MS2 predicts that In2GaN3 (space group P3m1) (remark: doubtful: it includes the strain energy of another functional's geometry) has a formation energy of -0.08 eV per atom.
DFT (PBE) predicts that MoCoGe (space group P-62m, hexagonal) has a formation energy of -0.11 eV per atom.
DFT (PBEsol) predicts that CdSn4S5 (space group I4/mmm, tetragonal) has a formation energy of -0.46 eV per atom.
DFT-LDA predicts that Ge2S2SeTe (space group P3m1) (remark: doubtful: it includes the strain energy of another functional's geometry) has a formation energy of -0.18 eV per atom.
revTPSS gives CdHgZnS3 (space group Imm2, orthorhombic) (remark: doubtful: it includes the strain energy of another functional's geometry) a formation energy of -0.42 eV per atom.
DFT (PBEsol) predicts that PbLa3As3S (space group P-6m2) has a formation energy of -0.99 eV per atom.
AM05 predicts that Ir3Ni2Si10 (space group I4/mmm) (remark: doubtful: it includes the strain energy of another functional's geometry) has a formation energy of -0.54 eV per atom.
DFT (PBEsol) gives ordered PbSe0.25Te0.75 (space group P4/mmm, tetragonal) a formation energy of -0.39 eV per atom.